HfCl3I + HI → HfCl2I2 + HCl (gas-phase protonolysis) | ωB97X-D3(BJ) | d(Hf–I) of the new bond in the first product: 2.65 Å | Mayer bond order between the newly bonded Hf and I atoms in the first product: 1.23 | Hirshfeld charge q(Hf) in the first product: 0.52 e | length of the new hydrogen–chlorine bond in the second reaction product: 1.28 Å | Mayer bond order of the new H-Cl bond in the second product: 0.99
hexagonal La2O3 [P-3m1], interstitial Si | G₀W₀@r²SCAN + r²SCAN relaxation energies (remark: r2SCAN misplaces the host's 4f levels; a lower state may be missing; an unsure finite-size correction; the host's gap may be too narrow; not converged with the cell's size; not checked against measurements) | transition level (4+/2+) above Ev: 3.68 eV
GaP, gallium-site zirconium, charge -1, spin 1, about Td symmetry, nucleus: P with 3 Ga at 2.33 to 2.34 Å and 1 Zr at 2.51 Å, 2.51 Å from the atom with the most spin, mean of 4 alike | DD-PBE0 on HSE06 geometries (remark: a mean over unlike nuclei or directions) | atomic spin population (Voronoi partitioning): 0.066 electrons
α-cristobalite SiO2(101) surface with 4.9 single silanol groups per nm², band of the torsion of OH bonded to Si (one mode per cell) at the reacting site after the step O-H* + SiPh(OMe)3 → O-SiPh(OMe)2* + MeOH, 1.6 nm² surface cell | rev-vdW-DF2 (remark: not checked against measurements; the product may have lower forms) | IR intensity per cell with the field normal to the surface: 0.2 km/mol
step Al(CH3CH(CH2)CH3)3* ⟶ Al(CH3CH(CH2)CH3)2* + CH3CH(CH2)CH3* over Al/Sc-terminated Al3Sc(111) bearing 5.4 × 10¹⁴ I atoms cm⁻², supercell area of 2.03 nm² | RPBE//rev-vdW-DF2 (remark: the saddle has no imaginary mode on a rigid slab; the reactant is unbound in this method, so this means little) | transition-state energy relative to the adsorbed reactant: 1.61 eV
monoclinic HfO2 [P21/c, monoclinic], interstitial phosphorus, [defect] = 1×10²⁰ cm⁻³, q = +3, ignoring scattering from mobile carriers | HSE06 (partly with r²SCAN force constants) + T-matrix and Boltzmann transport (remark: the same calculation in r2SCAN missed its lab check on dopants that give free carriers; the defect's scattering is probably a little low; the host's anharmonic force constants fit less well than usual) | mean phonon-defect scattering rate at 1.5 THz (force-constant perturbation only): 6.9 ns⁻¹ | mean phonon-defect scattering rate at 2 THz (force-constant perturbation only): 27 ns⁻¹ | mean phonon-defect scattering rate at 3 THz (force-constant perturbation only): 120 ns⁻¹ | mean phonon-defect scattering rate at 4 THz (force-constant perturbation only): 150 ns⁻¹ | mean phonon-defect scattering rate at 6 THz (force-constant perturbation only): 170 ns⁻¹ | mean phonon-defect scattering rate at 8 THz (force-constant perturbation only): 200 ns⁻¹
(111)-oriented germanium in which every top surface atom carries one H atom, etch step (*Ge)3GeH + H(g) → (*Ge)2GeH2 + *Ge• (H• breaking the Ge-Ge back bond), cell area 1.25 nm² | HSE06-D3(BJ)//r²SCAN+rVV10 with a ωB97M-V cluster correction (remark: not checked against measurements) | E_rxn (product minus isolated reactants): -0.83 eV
polar orthorhombic (Pca21) HfO2 with Sn on 6.25% of the cation sites, (111) film at 0% biaxial strain, one quasi-random Hf30Sn2O64 cell, uniform polarization reversal with the polar and spacer layers swapping roles | DFT (PBEsol) (remark: the same calculation in r2SCAN+rVV10 missed its lab check; real films switch at far lower fields) | intrinsic coercive field for forward switching, from the steepest slope of the energy path: 13.5 MV/cm | Ec,int from the path's maximum slope, backward direction: 13.5 MV/cm
NiAl(100) surface reaction AlH3(N(CH3)3) → AlH3 + N(CH3)3 (Al termination, all species adsorbed) | harmonic transition-state theory on rev-vdW-DF2 (remark: this method missed its lab check on barriers) | base-10 logarithm of the forward reaction rate constant in s⁻¹ at 200 °C: 3.9 | base-10 logarithm of the forward reaction rate constant in s⁻¹ at 300 °C: 5.7 | base-10 logarithm of the forward reaction rate constant in s⁻¹ at 400 °C: 7.0 | log10 of the backward rate constant in site⁻¹ s⁻¹ at 300 °C and unit coverages: 6.7 | reactive sticking coefficient at 300 °C (log10): 0.0
wurtzite AlN [P63mc], S on N's site next to Sc on Al's site, charge 0, spin 1/2, about Cs symmetry, nucleus: N with 4 Al at 1.87 to 1.91 Å, 5.34 Å from the atom with the most spin | r²SCAN on HSE06 geometries | ¹⁴N NQCC: 0.36 MHz | atomic spin population (Voronoi partitioning): 0.006 electrons
(10-10) surface of β-Si3N4 terminated by NH2 (4.5 nm⁻²) and NH (4.5 nm⁻²), etch step (*N)3Si(NH2) + HCl(g) → (*N)2SiCl(NH2) + *NH (HCl breaking the Si-N back bond), cell area 1.32 nm² | r²SCAN+rVV10 (remark: the saddle covers only a later part of the step) | outward dipole moment of the cell at the TS relative to the unreacted surface: -0.31 e Å
transition state for the gas-phase ligand-exchange reaction GeH2Cl2 + SiH4 → GeH3Cl + SiH3Cl, reaction path with 2S+1 = 1 | ωB97X-D3(BJ) | bond-breaking Ge···Cl distance: 2.50 Å | bond order (Mayer) of the Ge–Cl bond undergoing cleavage: 0.49 | bond-breaking Si···H distance: 1.62 Å | bond order (Mayer) of the Si–H bond undergoing cleavage: 0.48 | r(Ge–H) for the bond being formed: 1.67 Å | Mayer bond order of the incipient Ge···H bond: 0.44
additional tantalum atom in the amorphous W4N matrix, geometry-optimized from the largest cavities, site average | PBEsol on r²SCAN geometries (remark: not checked against measurements; a learned potential made the glass) | solution energy relative to bulk Ta: 0.20 eV
amorphous Ga-Zn oxide (Ga:Zn = 1:2), Zn atom (bonded to 4 O at 1.91 to 2.03 Å), defect-free, quenched sample 7 | LAK on r²SCAN geometries (remark: such values missed their lab check; a learned potential made the glass; the sign means little, as η is near 1) | zinc-67 quadrupolar coupling C_Q: 21.2 MHz
N-doped ZnSe (F-43m, 6.9×10²⁰ cm⁻³, 3.12% of Se sites substituted), periodic charge-neutral doping, pristine r2SCAN lattice constants, SOC not included | DFT (r2SCAN) (remark: not checked against measurements) | rigid-band EV − EF of the undoped host at the same hole density: 0.143 eV | D(EF) for rigid bands of the pure host at matched hole density: 7.3e+21 per eV per cm³
BN [F-43m], vacancy of N next to interstitial H, charge +1, nearly C3v symmetry, atom: the defect's H, with 1 B as neighbours | DFT (r2SCAN) | largest eigenvalue of the on-site force-constant matrix (all other atoms held fixed): 16.8 eV/Å² | middle eigenvalue of the on-site force-constant matrix with all other atoms held fixed: 4.25 eV/Å² | on-site force constant along the softest direction (all other atoms fixed): 3.90 eV/Å² | harmonic ZPE(H) − ZPE(D): 75 meV
Bi_2/ML-MoTe2 (ML = monolayer), most favorable stacked or standing-up configuration | r²SCAN+rVV10 | closest Bi···Bi contact within the cluster: 2.67 Å | min. distance to a surface tellurium atom: 3.66 Å | sum of the Bader charges of the cluster atoms: 0.03 e | Hirshfeld net spin population N↑ − N↓ of the cluster: 0.1 μB | binding energy of the cluster to the surface, relative to the free cluster in the same frozen geometry (positive if bound): 0.35 eV
clean (10-10) surface of GaN, surface N atom (bonded to 3 Ga, and to Ti of the adsorbate; 0.1 Å above the adsorbate-free surface's top heavy atom) beside intact adsorbed Ti(NMe2)4, adsorbed at a surface density of 1.01 × 10¹⁴ per cm² | HSE06 ΔSCF on r²SCAN+rVV10 geometries (remark: its lab check passed, but had no case like this; partly dissociated, with a bond stretched by over 18%) | BE(N 1s) relative to E_vac of the surface prior to adsorption (single-line experimental calibration): 401.64 eV | N 1s relative binding energy (substrate line set to zero): -0.15 eV
ZrSi2 [Cmcm, orthorhombic], He bound to the Si vacancy, lowest-energy Si site, He coordinated by 4 Zr and 6 Si | DFT (r2SCAN) | He vibrational energy ħω (lowest of three modes, frozen host lattice): 27 meV | intermediate ħω of the three localized He modes in a rigid host lattice: 49 meV | energy of the highest of the three local vibrational modes of He in a frozen host lattice: 55 meV
amorphous Y2O3, one H2 molecule, at one cell's bottleneck, in a ring of 4 Y and 4 O atoms, centred 1 Å from the nearest atom of the undisturbed glass, closest contact H to O 1.61 Å | PBE0-D3(BJ) on r²SCAN+rVV10 geometries (remark: not checked against measurements; a learned potential made the glass; bonds of the glass change; for the intact gas, which may also react with the glass) | overall permeation barrier along the optimal minimum-energy path (MEP) through the glass, referenced to the isolated gas species: 1.35 eV | migration barrier from the lowest-energy site to the highest saddle point on the most favorable path through the glass: 1.06 eV
indium zinc oxide (amorphous, 1 In per 5 Zn), O atom (bonded to 4 Zn at 1.90 to 2.10 Å), melt-quench model no. 6, without defects | r²SCAN with semicore states (remark: such values missed their lab check; a learned potential made the glass) | C_Q(¹⁷O): -1.87 MHz
GaSb (space group F-43m) doped with Be to 1.1×10²¹ cm⁻³ (6.25% substitution of Ga), host at its undoped r2SCAN+rVV10 lattice constants, with regularly spaced neutral dopants | DFT (r2SCAN) (remark: the same calculation in HSE06 missed its lab check) | SOC correction to m*_opt for the undoped host with rigid bands filled to the same hole density: 29 %
Ru(acac)3 adsorbed on Ru(0001) precovered with 5.0 CH3 per nm², 1.59 nm² cell, acac: acetylacetonate | rev-vdW-DF2 (remark: this method missed its lab check on clean surfaces) | E_ads (negative if bound): -1.15 eV | change in adsorption energy relative to the clean surface (positive = weaker binding): 2.00 eV
surface reaction CH3CH2I_ads → CH3CHI_ads + H_ads on Rh(111) with 3.0 × 10¹⁴ cm⁻² of preadsorbed PF3, supercell area of 1.01 nm² | RPBE//rev-vdW-DF2 (remark: the barrier may be too high, as the path starts above the reactants' lowest state; any barrier to entering the layer is left out; only an estimate, as no saddle converged; a reactant or product has no intact minimum; further bonds break past the saddle) | apparent activation energy relative to the gas-phase reactant: 1.18 eV